La₃TaS₇ (Cmcm, No. 63) by GGA-PBEsol → volume 22.8 Å³ per atom
Pd₄Mg₃Al (Im3̄m, No. 229) by HSE12s → density of states within about 0.4 eV of the Fermi level 0.300 states/eV per atom
AgCo₄Ni₃ (P3m1, No. 156), -2.25% (0001) biaxial strain by HSE (remark: doubtful: the run may have ended in a false, metastable or unconverged electronic or spin state) → net magnetic moment 1.30 μB per atom
LaCoSiP (P4/nmm, No. 129) by GGA-PBEsol → transverse speed of sound in a polycrystal 2.981 km/s, elastic Debye temperature 375.8 K